Simulation summary

When ZnCuS₂ (P4̄m2, tetragonal) is calculated with PBEsol+D3(BJ) (remark: doubtful: the cell and its end members may not have kept one structure), the mixing enthalpy with respect to F4̄3m ZnS and F4̄3m CuS is 49.52 meV atom⁻¹.
When ZnCu₃S₄ (P4̄3m, cubic) is calculated with RPA@r²SCAN (remark: doubtful: it includes the strain energy of another functional's geometry), the mixing enthalpy with respect to F4̄3m ZnS and F4̄3m CuS is 49.35 meV atom⁻¹.